Simulation summary

With HSE, we obtain for the (101) surface of AuGaSe2 (P42/m) (8.8 Å film) a CBM depth below vacuum of 3.47 eV.
With r2SCAN-L, we obtain for Y6Se2S3 (P-1) an average DOS within approximately ±0.4 eV of the Fermi level of 0.605 states/eV per atom.
With PET-OMat-S (machine-learned potential), we obtain for Sn substituting for Mo in MoAl5 (C2/c) (1 in 6) an energy of substitution of 3.67 eV.
Calculations on IrRhPt₄Al₈ (P2/m) with r²SCAN yield a calculated band gap of 0.00 eV.
Calculations on lead(IV) sulfide (PbS₂) (Pa-3) with PET-MAD-S 1.6 (machine-learned potential) yield an average volume per atom of 27.6 Å³ per atom.
Calculations on the point defect Ta_Zr (site 2 of 2) in Zr₃Ni₄Bi₂Sb₂ (Fmm2) (1 out of 9) with r²SCAN yield an a of 8.634 Å, a lattice parameter b of 8.633 Å, a lattice constant c of 12.18 Å, a doped-site bond distance d_avg, averaged over the 4 nearest neighbours of 2.504 Å and a relative change in volume per atom of -0.713 %.
With r2SCAN+D3(BJ)-ATM, we obtain for the point defect V_O⁰ (site 2 of 9) in YZr₄O₉ (P1) (28 atoms per supercell, pure elements as reference) an energy of formation of 5.74 eV.
Calculations on Au₂InAlTe₄ (I-42m) with PET-OMat-S (machine-learned potential) yield an enthalpy of formation of -0.27 eV per atom.
With GGA-PBEsol, we obtain for BaIrNiAs₂(100) (I-4m2) (8.0 Å thick film) a vacuum work function of 3.50 eV.
With GGA-PBEsol, we obtain for Hf₂Ta₃VC₆(100) (C2/m) (9.4 Å thick film) a surface energy of 3.77 J m-2.
With r2SCAN+rVV10, we obtain for MgPt₂Ni(100) (I4/mmm) (7.8 Å thick film) a vacuum work function of 4.61 eV.
Calculations on K₂PuCl₆(110) (C2/m) (11.7 Å thick film) with r²SCAN yield a magnetic moment of 0.44 Bohr magnetons per atom.